Computed values

loss of the last ligand from Al(N(CH3)3)* to form Al* and N(CH3)3* on Co(0001) | rev-vdW-DF2 (remark: this method puts whole depositions too far uphill) | surface reaction energy ΔE, each adsorbate in its own cell 0.38 eV
the reaction cyclo[C(CHCH)CHCHCHCH]* + O* → cyclo[C(CCH)CHCHCHCH]* + OH* on Mo(110) | optB88-vdW//rev-vdW-DF2 (remark: not checked against measurements) | surface reaction energy ΔE, each adsorbate in its own cell 0.76 eV
reaction Ta(N(CH3)2)5(NH2)* → Ta(N(CH3)2)5(NH)* + H* on N-terminated ε-TaN(10-11) | RPBE//rev-vdW-DF2 (remark: this method puts whole depositions too far uphill) | surface reaction energy ΔE, each adsorbate in its own cell -1.20 eV
Ta(110) with 3.3 Cl/nm² on the terrace, etch step *TaCl4 + *Cl → TaCl5(g) (the Ta is an adatom, and takes Cl from the terrace), cell area 1.23 nm² | rev-vdW-DF2//r2SCAN+rVV10 (remark: not checked against measurements) | overall reaction energy to the desorbed products 5.16 eV
the reaction CH3CH(CH3)OH* → CH3C(CH3)OH* + H* on Cu(111) | optB88-vdW//rev-vdW-DF2 (remark: not checked against measurements) | surface reaction energy ΔE, each adsorbate in its own cell 1.02 eV
adsorbate-free m-HfO2(-111), etch step HBr(g) → Br (on 1 Hf) + H (on 1 O) (HBr splitting its H-Br bond, starting over Hf and O), cell area 1.31 nm² | ωB97M-V//r2SCAN+rVV10 (remark: not checked against measurements) | reaction energy with the separated reactants as the zero of energy -2.30 eV
otherwise H-covered Si(001)-2×1, reaction CH3* + H* → CH4(g) (recombinative desorption) at neighbouring atoms of two dimers in one row (Si-CH3 and Si-H), 2.36 nm² cell | HSE06-D3(BJ)//r2SCAN+rVV10 (remark: not checked against measurements; a state with two lone dangling bonds may have a lower, spin-polarized form) | reaction energy with products at infinite separation 2.10 eV | pre-desorption reaction energy (to adsorbed products) 1.97 eV | desorption energy E_des (gaseous product) 0.14 eV
reaction TiI4* + SiH3* → TiI3* + SiH3I* on Si/Ti-terminated C54-TiSi2(131) (axes a < b < c) | RPBE//rev-vdW-DF2 (remark: this method puts whole depositions too far uphill) | surface reaction energy ΔE, each adsorbate in its own cell 0.30 eV
SiClI3* → SiI3* + Cl* step on the Ni-terminated δ-Ni2Si(100) slab (axes b < a < c) | RPBE//rev-vdW-DF2 (remark: not checked against measurements) | surface reaction energy ΔE, each adsorbate in its own cell -1.27 eV
decomposition of adsorbed SiOC(CH3)(CHC(CH3)(O)) to adsorbed acetylacetonate and adsorbed atomic silicon on the (111) surface of rhodium, acac: acetylacetonate | rev-vdW-DF2 (remark: not checked against measurements) | surface reaction energy ΔE, each adsorbate in its own cell 0.29 eV
amorphous TiO2 film surface with an areal OH density of 4.1/nm², reaction O-H* + Mo(NMe2)4 → O-Mo(NMe2)3* + HNMe2 (Mo(NMe2)4 = tetrakis(dimethylamido)molybdenum), supercell area of 1.46 nm² | r2SCAN+rVV10 (remark: not checked against measurements; one patch of a glass that a learned potential made) | adsorbed-product state energy with respect to the isolated reactants -2.73 eV | energy of the separated products relative to the separated reactants -1.76 eV | desorption energy E_des of the gas-phase product 0.97 eV
CH3NH* → CH2NH* + H* on Ru(0001) | rev-vdW-DF2 (remark: not checked against measurements) | surface reaction energy ΔE, each adsorbate in its own cell -0.25 eV
reaction Co(Me-amd)* + H* → Co* + HMe-amd* on Co/Si-terminated CoSi(100), HMe-amd: N,N'-dimethylacetamidine, Me-amd: N,N'-dimethylacetamidinate | optB88-vdW//rev-vdW-DF2 (remark: this method puts whole depositions too far uphill) | surface reaction energy ΔE, each adsorbate in its own cell 0.82 eV
amorphous MoO3 with 4.1 OH/nm² (model of the native oxide on Mo), reaction O-H* + MoO2Cl2 → O-MoO2Cl* + HCl at a full inhibitor layer of (dimethylamino)trimethylsilane (bound by SiMe3(NMe2) + H* → SiC3H9* + C2H7N; 2.7 per nm²), supercell area of 1.46 nm² | r2SCAN+rVV10 (remark: not checked against measurements; a surface atom is drawn up, over an unknown barrier; one patch of a glass that a learned potential made) | energy of the separated products relative to the separated reactants 0.14 eV
reaction Ti(Cp)* → Ti(cyclo[CCHCHCHCH])* + H* on N/Ti-terminated TiN(100) | r2SCAN+rVV10//rev-vdW-DF2 (remark: this method puts whole depositions too far uphill) | surface reaction energy ΔE, each adsorbate in its own cell 0.74 eV
amorphous carbon-doped silicon oxide (SiCOH) with a methyl/Si molar ratio of unity (represented by Si22C22O33H66), reaction Si-CH3 + H2 → Si-H + CH4 of one molecule with one Si-CH3 bond, one typical bond, r = 1.84 Å, θ(Si–C–X) = 110°/111°/113°, nearest neighbors of attacked Si: 3 O and 1 C, of leaving C: 3 H and 1 Si | r2SCAN on r2SCAN+rVV10 geometries (remark: the same calculation in r2SCAN+rVV10 missed its lab check on reaction energies; the glass is a bond-switching model) | E_products − E_reactants (free molecule and empty glass as reactants, byproduct removed to the gas phase) -0.15 eV